DFT results

| Formula | Space group | Functional | Remark | Result |
|---|---|---|---|---|
| Ca3Pt4Si4 | Immm | r2SCAN | - | width of hyperbolic range 0.00 eV; mean interband ε2 from 800 to 2500 nm 39 |
| silver bromide Ag5Br6 | C2/m, #12 | r2SCAN+rVV10 | - | width of hyperbolic range 1.02 eV; mean interband ε2 from 800 to 2500 nm 2.6 |
| F2 In1 Mo1 O1 | P4/mmm, #123 | r2SCAN+U shifted to the HSE06 gap | - | refractive index at 589 nm (across c) 2.54; refractive index at 589 nm (along c) 2.76 |
| Rb3Nd(BO3)2 | P-3m1 | r2SCAN shifted to the HSE06 gap | 4f levels left out | onset of direct absorption at 1 per μm 5.52 eV; calculated onset above band gap 1.14 eV; onset of direct absorption at 10 per μm 6.60 eV; direct absorption at 589 nm 0.00 per μm; efficiency of an ideal solar cell 0.5 μm thick by direct absorption 0.0 % |
| Ba3Rh6PtB2 | R-3m | r2SCAN | - | absorption of a small sphere in water (400 to 700 nm) 19 μm²/μm³; absorption of a small sphere in water (700 to 1350 nm) 5.9 μm²/μm³ |
| thallium pentaphosphide (TlP5) | Pmc21, #26 | r2SCAN | - | mean Bader basin volume (Tl) 31.5 Å³; mean Bader basin volume (P) 22.2 Å³ |
| SrCuGa2 | R-3m | r2SCAN | - | bulk modulus 58 GPa |
| Br2 Hg1 I2 In4 | C2/m, #12 | r2SCAN+rVV10 | - | mean Bader charge (Hg) -0.13 e; mean Bader charge (In) 0.65 e; mean Bader charge (I) -0.57 e; mean Bader charge (Br) -0.67 e |